Calculations on MoOCl2* → MoOCl* + Cl* on the Si-terminated Mo3Si(110) surface with r²SCAN+rVV10//rev-vdW-DF2 (remark: this method puts whole depositions too far uphill) yield a reaction energy (each species adsorbed separately) of -0.09 eV.
Calculations on the reaction Ni(CH2CHCH2)(Cp)* → Ni(CH2CHCH2)* + (Cp)* on Ni/Si-terminated NiSi(111) precovered with 13.0 Si per nm² (1.16 nm² surface supercell) with RPBE//rev-vdW-DF2 (remark: this method puts whole depositions too far uphill) yield a reaction energy (each species adsorbed separately) of -1.55 eV.